First-principles data

- lanthanum titanium fluoride (LaTiF7) (P21/c, #14): r²SCAN+SOC spin splitting ΔE_VB 0.00 meV, coefficient α of the SOC-induced valence-band spin splitting 0.00 eV Å, conduction-band spin splitting Δ_c 0.00 meV, k-linear conduction-band spin-splitting coefficient 0.00 eV Å
- barium gold tin selenide (BaAu2SnSe4) (I222, #23): r²SCAN+SOC spin splitting ΔE_VB 24 meV, coefficient α of the SOC-induced valence-band spin splitting 0.33 eV Å, conduction-band spin splitting Δ_c 4 meV, k-linear conduction-band spin-splitting coefficient 0.19 eV Å
- lithium platinum oxide (Li2PtO3) (C2/m, #12): r²SCAN+SOC spin splitting ΔE_VB 0.00 meV, coefficient α of the SOC-induced valence-band spin splitting 0.00 eV Å, conduction-band spin splitting Δ_c 0.00 meV, k-linear conduction-band spin-splitting coefficient 0.00 eV Å
- magnesium tin oxide (MgSnO3) (R3c, #161): r²SCAN+SOC spin splitting ΔE_VB 3 meV, conduction-band spin splitting Δ_c 0.00 meV
- ordered SnTe0.25Se0.75 (Pm, #6): r²SCAN+SOC spin splitting ΔE_VB 64 meV, conduction-band spin splitting Δ_c 52 meV
- C20H12AgN3O3 (P-1, #2): r²SCAN+SOC spin splitting ΔE_VB 0.00 meV, coefficient α of the SOC-induced valence-band spin splitting 0.00 eV Å, conduction-band spin splitting Δ_c 0.00 meV, k-linear conduction-band spin-splitting coefficient 0.00 eV Å
- AlBr3·6H2O (R-3c, #167): r²SCAN+SOC spin splitting ΔE_VB 0.00 meV, coefficient α of the SOC-induced valence-band spin splitting 0.00 eV Å, conduction-band spin splitting Δ_c 0.00 meV, k-linear conduction-band spin-splitting coefficient 0.00 eV Å
- Tl2Ge3Br8 (C2/m): r²SCAN+SOC spin splitting ΔE_VB 0.00 meV, coefficient α of the SOC-induced valence-band spin splitting 0.00 eV Å, conduction-band spin splitting Δ_c 0.00 meV, k-linear conduction-band spin-splitting coefficient 0.00 eV Å
- Li6HgI8 (Fm-3m): r²SCAN+SOC spin splitting ΔE_VB 0.00 meV, coefficient α of the SOC-induced valence-band spin splitting 0.00 eV Å, conduction-band spin splitting Δ_c 0.00 meV, k-linear conduction-band spin-splitting coefficient 0.00 eV Å
- C20H14F2N2 (P21/c): r²SCAN+SOC spin splitting ΔE_VB 0.00 meV, coefficient α of the SOC-induced valence-band spin splitting 0.00 eV Å, conduction-band spin splitting Δ_c 0.00 meV, k-linear conduction-band spin-splitting coefficient 0.00 eV Å
- sodium silver chloride (NaAg5Cl6) (C2/m, #12): r²SCAN+SOC spin splitting ΔE_VB 0.00 meV, coefficient α of the SOC-induced valence-band spin splitting 0.00 eV Å, conduction-band spin splitting Δ_c 0.00 meV, k-linear conduction-band spin-splitting coefficient 0.00 eV Å
- orthorhombic La2TiO5: r²SCAN+SOC spin splitting ΔE_VB 0.00 meV, coefficient α of the SOC-induced valence-band spin splitting 0.00 eV Å, conduction-band spin splitting Δ_c 0.00 meV, k-linear conduction-band spin-splitting coefficient 0.00 eV Å